{"compound": "orthorhombic Be2ZnH6", "space_group": "C222, No. 21", "method": "HSE06@PBE", "calculated band gap [eV]": 6.56}
{"compound": "orthorhombic Si3GeSn2", "space_group": "Imm2, No. 44", "system": "(001)-plane biaxial strain: +2%, cell clamped out of plane", "method": "LAK", "calculated band gap [eV]": 0.16}
{"compound": "monoclinic Ti3Nb2Ru5", "space_group": "P2/m, No. 10", "system": "+1.6% strain along [100], no Poisson relaxation", "method": "AM05", "calculated band gap [eV]": 0.00}
{"compound": "TlGaPAs", "space_group": "R3m", "system": "on the lattice of InGaPAs", "method": "GGA-PBEsol", "calculated band gap [eV]": 0.00}
{"compound": "Au5CuSn2", "space_group": "Pmm2", "method": "GGA-PBEsol", "calculated band gap [eV]": 0.00}
{"compound": "trigonal B2AlP2Sb", "space_group": "P3m1, No. 156", "system": "in the B2AlP2As lattice", "method": "revPBE", "calculated band gap [eV]": 0.34}
{"compound": "cubic ordered GaSb0.5As0.5", "space_group": "F-43m, No. 216", "method": "HSE", "calculated band gap [eV]": 0.17, "experiment": "GaSb0.5As0.5 (alloy, F-43m): band gap 0.81 eV"}
{"compound": "trigonal ordered ZnS0.5Se0.5", "space_group": "P3m1, No. 156", "system": "-1% axial strain in the [11-20] direction", "method": "HSE06@PBE", "calculated band gap [eV]": 2.36}
{"compound": "monoclinic ordered Sn0.0625Si0.4375Ge0.5", "space_group": "Cm, No. 8", "system": "biaxially strained by -1.2% in the (100) plane", "method": "HSE06@PBE", "calculated band gap [eV]": 0.83}
{"compound": "tetragonal SnPbO2", "space_group": "P4mm, No. 99", "system": "biaxially strained by -4.5% in the (001) plane", "method": "HSE", "calculated band gap [eV]": 0.50}
{"compound": "orthorhombic HfSn3O8", "space_group": "Pmmm, No. 47", "system": "biaxially strained by +3% in the (010) plane", "method": "GGA-PBEsol", "calculated band gap [eV]": 1.08}
{"compound": "trigonal ordered WSe0.5Te1.5", "space_group": "P3m1, No. 156", "method": "HSE", "calculated band gap [eV]": 1.06}
{"compound": "Sn2ZrSe6", "system": "sheet", "method": "r²SCAN", "calculated band gap [eV]": 0.63}
{"compound": "cubic ordered NiIn1.25Ga0.75", "space_group": "P-43m, No. 215", "method": "AM05", "calculated band gap [eV]": 0.00}
{"compound": "rhombohedral NiZrO3", "space_group": "R3c, No. 161", "method": "HSE", "calculated band gap [eV]": 5.10}
{"compound": "AlN (aluminum nitride)", "method": "LDA", "calculated band gap [eV]": 4.41, "experiment": "band gap 6.2 eV (wurtzite, 298 K)"}